Calculated properties

[r²SCAN] Pd6PbBi [P4/mmm]: mass density = 12.84 g/cm3, energy relative to the most stable decomposition products = 9 meV per atom, cohesion energy = 3.98 eV per atom, Fermi-level density of states = 0.38 per eV per atom
[r2SCAN+U] NiK2F6 [Fm-3m, cubic]: mass density = 3.21 g/cm3